First-principles data

[RPBE//r2SCAN+rVV10] H-terminated Si(100)-(2×1) (one H per dimer atom), etch step (*Si)2(*SiH)SiF + HF(g) → (*Si)2SiF2 + *SiH2 (HF breaking the Si-Si dimer bond; biaxially strained by +2%), 1.23 nm² surface cell (remark: not checked against measurements): energy change on adsorption of the intact reactant (negative if bound) = -0.10 eV, reaction energy from separated reactants to product = -1.08 eV
[ωB97M-V//r2SCAN+rVV10] bare amorphous Al2O3, ligand transfer O* + SF4 → O-SF3* + F*, which hands F to a top Al atom (originally bonded to 3 O), 1.11 nm² cell (remark: not checked against measurements; a ligand has nearly transferred in the adsorbed state; one patch of a glass that a learned potential made): energy of adsorption before the reaction step (negative if bound) = -1.15 eV
[HSE06-D3(BJ)//r2SCAN+rVV10 with a ωB97M-V cluster correction] α-cristobalite SiO2(101) with 4.9 single silanols per nm², etch step (*CH2)(*O)2SiF + HCl(g) → (*CH2)(*O)SiClF + *OH (HCl breaking the Si-O back bond; CH2 in place of one of the site's O neighbours), 1.63 nm² cell (remark: not checked against measurements): energy change on adsorption of the intact reactant (negative if bound) = -0.37 eV, reaction energy from separated reactants to product = 0.79 eV
[HSE06-D3(BJ)//r2SCAN+rVV10] pristine amorphous HfO2 surface, ligand transfer O* + COF2 → O-COF* + F*, which hands F to a top Hf atom (originally bonded to 5 O), 1.19 nm² surface cell (remark: not checked against measurements; one patch of a glass that a learned potential made): energy of adsorption before the reaction step (negative if bound) = -2.15 eV, reaction energy from the separated reactants to the product = -3.17 eV, energy change of reaction from isolated reactants to product, best site found = -3.35 eV
[r2SCAN+rVV10] fluorinated monoclinic ZrO2(-111), with 18.0 F per nm², ligand transfer F* + SiHCl(CH3)2 → Cl* + SiHF(CH3)2, which hands Cl to a top Zr atom (originally bonded to 5 F and 3 O), 1.33 nm² cell (remark: not checked against measurements; the starting site has a lower form; the surface is metastable, as it has a lower form): energy of adsorption before the reaction step (negative if bound) = -0.66 eV, reaction energy from the separated reactants to the adsorbed products, before desorption = 0.39 eV
[RPBE//r2SCAN+rVV10] 2×1-reconstructed clean Si(001), reaction SiH3CH3(g) → SiH2CH3* + H* (dissociative adsorption; SiH2CH3 goes to the P atom and H to the Si atom) at the two atoms of one dimer (bare Si and bare P), 2.36 nm² surface cell (remark: not checked against measurements): energy of adsorption before reaction, with negative values for bound states = 0.17 eV, reaction energy relative to the separated reactants = -0.96 eV
[HSE06-D3(BJ)//r2SCAN+rVV10] hydroxylated wurtzite ZnO(0001), with 5.6 bridging OH per nm², reaction O-ZnEt* + OH → O-Zn(OH)* + Et (ligand's substitution by a radical; following O-H* + ZnEt2 → O-ZnEt* + C2H6; the grafted Zn is bonded to one O and one OH of the surface), 1.08 nm² cell (remark: not checked against measurements; the polar slab has an unscreened field; the surface has already gained unpaired spins): energy of adsorption before reaction, with negative values for bound states = -2.05 eV
[rev-vdW-DF2//r2SCAN+rVV10] zinc-blende ZnS(110), with one H2S for each top Zn, a third of them split into SH and H, reaction S-H* + MoO2Cl2 → S-MoO2Cl* + HCl (first ligand exchange), 1.22 nm² cell (remark: not checked against measurements; the reference surface relaxed to a lower form): energy of adsorption before reaction, with negative values for bound states = -0.72 eV, E(separated products) − E(separated reactants) = -0.20 eV, reaction energy for the lowest-energy site found, between separated reactants and separated products = -0.29 eV, reaction energy from separated reactants to adsorbed products, before desorption = -0.49 eV, energy cost of desorbing the gaseous product from the surface = 0.30 eV
[r2SCAN+rVV10] Cl-covered Si0.5Ge0.5(001) 2×1 surface, epitaxially strained by −2.0% to match Si, reaction SiCl2(g) + Cl* → SiCl3* (insertion in a surface bond) at a surface Si atom, 2.36 nm² surface cell (remark: not checked against measurements; one random arrangement of the alloy): energy of adsorption before reaction, with negative values for bound states = -0.31 eV, reaction energy relative to the separated reactants = -1.70 eV
[ωB97M-V//r2SCAN+rVV10 with a CCSD(T) cluster correction] hydrogen-terminated Ge(111) surface, reaction GeH2(g) + H* → GeH3* (insertion in a surface bond) at a surface Ge atom, 1.25 nm² surface cell (remark: not checked against measurements): energy of adsorption before reaction, with negative values for bound states = -0.63 eV, reaction energy relative to the separated reactants = -2.25 eV
[rev-vdW-DF2//r2SCAN+rVV10] 2×2 Ga adatom structure of clean GaN(0001), reaction CH4(g) → CH3* + H* (dissociative adsorption; CH3 goes to the Ga rest atom and H to the Ga adatom) at an adatom and the nearest rest atom (bare Ga and bare Ga), 1.05 nm² surface cell (remark: not checked against measurements): energy of adsorption before reaction, with negative values for bound states = -0.12 eV, reaction energy relative to the separated reactants = -0.74 eV
[RPBE//r2SCAN+rVV10] otherwise H-covered 4H-SiC(11-20), reaction H2O(g) → OH* + H* (dissociative adsorption; OH goes to the Si atom and H to the C atom) at two bonded surface atoms (bare Si and bare C), 1.07 nm² surface cell (remark: not checked against measurements): energy of adsorption before reaction, with negative values for bound states = -0.38 eV, reaction energy relative to the separated reactants = -3.21 eV